crystal & symmetry & case & experimental value & method & remark & result \\
\hline
WGeSi & I4mm & In substituting for Si, 20% In & - & PBEsol & - & density of states within about 0.4 eV of the Fermi energy 0.273 states/eV per atom \\
Sn$_{4}$Te$_{3}$S$_{3}$Se$_{2}$ & - & nanosheet & - & PBEsol & - & density of states within about 0.4 eV of the Fermi energy 0.207 states/eV per atom; E$_{mix}$ (reference: Sn$_{2}$S$_{3}$Se and Sn$_{2}$Te$_{3}$Se sheets of the same type) 19.99 meV per atom \\
Ni2GeSi & P21/m & neutral Ni-on-Ge antisite, 32-atom cell & - & PW91 & - & density of states within about 0.4 eV of the Fermi energy 0.408 states/eV per atom \\
ZrTi$_{3}$Si$_{8}$ & Cm & - & - & revPBE & - & density of states within about 0.4 eV of the Fermi energy 0.278 states/eV per atom \\
WZrS3Se & P3m1 & neutral Zr-on-W antisite, 24-atom cell & - & GFN1-xTB (tight binding) & doubtful: it relaxed to a cell whose proportions differ from the given one's by over 8% & density of states within about 0.4 eV of the Fermi energy 0.554 states/eV per atom \\
Au$_{2}$S$_{3}$I & R-3m & - & - & PBEsol & - & density of states within about 0.4 eV of the Fermi energy 0.568 states/eV per atom \\
CaF2-type PtGa$_{2}$ & - & - & - & r2SCAN & doubtful & density of states within about 0.4 eV of the Fermi energy 0.316 states/eV per atom \\
CoNiSi4 & P4/mmm & - & - & LDA & - & density of states within about 0.4 eV of the Fermi energy 0.186 states/eV per atom \\
molybdenum mononitride & P6$_{3}$/mmc & neutral molybdenum vacancy (site 1 of 2), 32-atom supercell & - & rVV10 & - & density of states within about 0.4 eV of the Fermi energy 0.373 states/eV per atom \\
YSc$_{2}$N$_{3}$ & P-3m1 & germanium-for-nitrogen substitution (next to 3 Sc and 3 Y), substitution level 1/12 & - & LDA & - & density of states within about 0.4 eV of the Fermi energy 0.185 states/eV per atom \\
Ga$_{4}$PAsSb$_{2}$ & P1 & neutral arsenic vacancy, 32-atom supercell & - & r2SCAN & - & density of states within about 0.4 eV of the Fermi energy 0.181 states/eV per atom \\
Cr3Ir & Pm-3n & Ru substituting for Ir, 12.5% Ru & - & r2SCAN & - & density of states within about 0.4 eV of the Fermi energy 1.309 states/eV per atom \\
iridium oxide & P4$_{2}$/mnm & - & - & TPSS & - & density of states within about 0.4 eV of the Fermi energy 0.478 states/eV per atom \\
Mo2 Re1 S8 W1 & Pmm2, no. 25 & neutral molybdenum monovacancy (VMo) (site 1 of 2), supercell size: 24 atoms & - & LDA & doubtful & density of states within about 0.4 eV of the Fermi energy 0.563 states/eV per atom \\
dimanganese phosphide & P-62m & - & ordered moment 0.02 μB (hexagonal, for Mn, 4.2 K, Mn I site) & PBE & - & density of states within about 0.4 eV of the Fermi energy 0.859 states/eV per atom; spin polarisation in the vicinity of the Fermi level 27.19 %; highest spin magnetic moment among all atomic sites 2.604 Bohr magnetons \\
θ-tantalum nitride & - & - & - & LDA (VWN) & - & density of states within about 0.4 eV of the Fermi energy 0.072 states/eV per atom \\